Calculated properties

Within binary-encounter-Bethe (BEB) theory on Hartree-Fock orbitals with an ωB97M-V threshold, gaseous Mn(EtCp)2 (name: bis(ethylcyclopentadienyl)manganese) (remark: not checked against measurements; its ionization threshold is unsure; a ground state's spin is unsure) is found to have a total electron-impact ionization cross section at 8 eV of 0.251 Å², a total electron-impact ionization cross section at 10 eV of 1.19 Å² and a total electron-impact ionization cross section at 12 eV of 2.77 Å².
Within binary-encounter-Bethe (BEB) theory on G0W0 levels//ωB97X-D3(BJ), gaseous YMe (name: methylyttrium) (remark: not checked against measurements) is found to have a total electron-impact ionization cross section at 8 eV of 1.61 Å², a total electron-impact ionization cross section at 10 eV of 3.05 Å², a total electron-impact ionization cross section at 12 eV of 4.35 Å², a total electron-impact ionization cross section at 15 eV of 5.95 Å², a total electron-impact ionization cross section at 20 eV of 7.94 Å² and a total electron-impact ionization cross section at 30 eV of 9.80 Å².
gaseous Cu(C2H4) (name: (ethylene)copper) was studied in binary-encounter-Bethe (BEB) theory on G0W0 levels//ωB97X-D3(BJ) (remark: not checked against measurements), where its total electron-impact ionization cross section at 8 eV equals 0.614 Å², its total electron-impact ionization cross section at 10 eV equals 1.33 Å², its total electron-impact ionization cross section at 12 eV equals 2.10 Å², its total electron-impact ionization cross section at 15 eV equals 3.30 Å², its total electron-impact ionization cross section at 20 eV equals 5.25 Å² and its total electron-impact ionization cross section at 30 eV equals 7.97 Å².
Within binary-encounter-Bethe (BEB) theory on G0W0 levels//ωB97X-D3(BJ), gaseous TaMeCl3 (name: trichloro(methyl)tantalum) (remark: not checked against measurements) is found to have a total electron-impact ionization cross section at 8 eV of 0.0929 Å², a total electron-impact ionization cross section at 10 eV of 0.339 Å², a total electron-impact ionization cross section at 12 eV of 0.654 Å², a total electron-impact ionization cross section at 15 eV of 2.93 Å², a total electron-impact ionization cross section at 20 eV of 7.59 Å² and a total electron-impact ionization cross section at 30 eV of 13.5 Å².
gaseous Mg(SiMe3)2 (name: bis(trimethylsilyl)magnesium) was studied in binary-encounter-Bethe (BEB) theory on G0W0 levels//ωB97X-D3(BJ) (remark: not checked against measurements), where its total electron-impact ionization cross section at 8 eV equals 0.210 Å², its total electron-impact ionization cross section at 10 eV equals 1.20 Å², its total electron-impact ionization cross section at 12 eV equals 3.13 Å², its total electron-impact ionization cross section at 15 eV equals 7.01 Å², its total electron-impact ionization cross section at 20 eV equals 14.8 Å² and its total electron-impact ionization cross section at 30 eV equals 24.6 Å².
Within binary-encounter-Bethe (BEB) theory on Hartree-Fock orbitals with an ωB97M-V threshold, gaseous Sn(Me-amd)2 (name: bis(N,N'-dimethylacetamidinato)tin) (remark: not checked against measurements) is found to have a total electron-impact ionization cross section at 8 eV of 0.334 Å², a total electron-impact ionization cross section at 10 eV of 1.70 Å², a total electron-impact ionization cross section at 12 eV of 3.16 Å², a total electron-impact ionization cross section at 15 eV of 5.97 Å², a total electron-impact ionization cross section at 20 eV of 12.6 Å² and a total electron-impact ionization cross section at 30 eV of 22.7 Å².
Within binary-encounter-Bethe (BEB) theory on G0W0 levels//ωB97X-D3(BJ), gaseous CoCp(CO)(N2) (name: carbonyl(cyclopentadienyl)(dinitrogen)cobalt) (remark: not checked against measurements; a ground state's spin is unsure) is found to have a total electron-impact ionization cross section at 8 eV of 0.182 Å², a total electron-impact ionization cross section at 10 eV of 0.806 Å², a total electron-impact ionization cross section at 12 eV of 1.70 Å², a total electron-impact ionization cross section at 15 eV of 3.30 Å², a total electron-impact ionization cross section at 20 eV of 7.23 Å² and a total electron-impact ionization cross section at 30 eV of 13.8 Å².
Within binary-encounter-Bethe (BEB) theory on G0W0 levels//ωB97X-D3(BJ), gaseous Ru(allyl)2 (name: bis(allyl)ruthenium) (remark: not checked against measurements; a ground state's spin is unsure) is found to have a total electron-impact ionization cross section at 8 eV of 0.272 Å², a total electron-impact ionization cross section at 10 eV of 1.56 Å², a total electron-impact ionization cross section at 12 eV of 3.31 Å², a total electron-impact ionization cross section at 15 eV of 6.39 Å², a total electron-impact ionization cross section at 20 eV of 11.7 Å² and a total electron-impact ionization cross section at 30 eV of 18.9 Å².
Within binary-encounter-Bethe (BEB) theory on G0W0 levels//ωB97X-D3(BJ), gaseous Mo(PhEt) (name: (ethylbenzene)molybdenum) (remark: not checked against measurements) is found to have a total electron-impact ionization cross section at 8 eV of 1.97 Å², a total electron-impact ionization cross section at 10 eV of 3.94 Å², a total electron-impact ionization cross section at 12 eV of 6.09 Å², a total electron-impact ionization cross section at 15 eV of 9.97 Å², a total electron-impact ionization cross section at 20 eV of 16.3 Å² and a total electron-impact ionization cross section at 30 eV of 24.5 Å².
Within binary-encounter-Bethe (BEB) theory on G0W0 levels//ωB97X-D3(BJ), gaseous ZrCl2(OEt) (name: dichloro(ethoxo)zirconium) (remark: not checked against measurements) is found to have a total electron-impact ionization cross section at 8 eV of 0.0894 Å², a total electron-impact ionization cross section at 10 eV of 0.380 Å², a total electron-impact ionization cross section at 12 eV of 0.787 Å², a total electron-impact ionization cross section at 15 eV of 3.23 Å², a total electron-impact ionization cross section at 20 eV of 7.61 Å² and a total electron-impact ionization cross section at 30 eV of 13.5 Å².
gaseous NiMe2(tmeda) (name: dimethyl(tetramethylethylenediamine)nickel) was studied in binary-encounter-Bethe (BEB) theory on G0W0 levels//ωB97X-D3(BJ) (remark: not checked against measurements), where its total electron-impact ionization cross section at 8 eV equals 0.520 Å², its total electron-impact ionization cross section at 10 eV equals 1.58 Å², its total electron-impact ionization cross section at 12 eV equals 2.87 Å², its total electron-impact ionization cross section at 15 eV equals 6.27 Å², its total electron-impact ionization cross section at 20 eV equals 13.3 Å² and its total electron-impact ionization cross section at 30 eV equals 24.1 Å².
gaseous Cu(nacnac)(N2) (name: (N,N'-dimethyl-2,4-pentanediiminato)(dinitrogen)copper) was studied in binary-encounter-Bethe (BEB) theory on Hartree-Fock orbitals with an ωB97M-V threshold (remark: not checked against measurements), where its total electron-impact ionization cross section at 8 eV equals 0.442 Å², its total electron-impact ionization cross section at 10 eV equals 1.11 Å², its total electron-impact ionization cross section at 12 eV equals 1.94 Å², its total electron-impact ionization cross section at 15 eV equals 3.66 Å², its total electron-impact ionization cross section at 20 eV equals 8.32 Å² and its total electron-impact ionization cross section at 30 eV equals 16.2 Å².
Within binary-encounter-Bethe (BEB) theory on G0W0 levels//ωB97X-D3(BJ), gaseous AlMe(OSiH3) (name: methyl(siloxo)aluminium) (remark: not checked against measurements) is found to have a total electron-impact ionization cross section at 8 eV of 0.0296 Å², a total electron-impact ionization cross section at 10 eV of 0.363 Å², a total electron-impact ionization cross section at 12 eV of 0.784 Å², a total electron-impact ionization cross section at 15 eV of 2.26 Å², a total electron-impact ionization cross section at 20 eV of 5.26 Å² and a total electron-impact ionization cross section at 30 eV of 9.18 Å².
Within binary-encounter-Bethe (BEB) theory on Hartree-Fock orbitals with an ωB97M-V threshold, gaseous RuMe4 (name: tetramethylruthenium) (remark: not checked against measurements) is found to have a total electron-impact ionization cross section at 8 eV of 0.130 Å², a total electron-impact ionization cross section at 10 eV of 0.770 Å², a total electron-impact ionization cross section at 12 eV of 1.57 Å², a total electron-impact ionization cross section at 15 eV of 3.41 Å², a total electron-impact ionization cross section at 20 eV of 7.70 Å² and a total electron-impact ionization cross section at 30 eV of 13.5 Å².
Within binary-encounter-Bethe (BEB) theory on Hartree-Fock orbitals with an ωB97M-V threshold, gaseous Zr(NH2)2 (name: diamidozirconium) (remark: not checked against measurements; its ionization threshold is unsure; a ground state's spin is unsure; spin-contaminated) is found to have a total electron-impact ionization cross section at 8 eV of 0.990 Å², a total electron-impact ionization cross section at 10 eV of 1.95 Å² and a total electron-impact ionization cross section at 12 eV of 2.94 Å².
gaseous Ru(dmbd)(CO) (name: carbonyl(2,3-dimethylbutadiene)ruthenium) was studied in binary-encounter-Bethe (BEB) theory on Hartree-Fock orbitals with an ωB97M-V threshold (remark: not checked against measurements), where its total electron-impact ionization cross section at 8 eV equals 0.116 Å² and its total electron-impact ionization cross section at 10 eV equals 0.784 Å².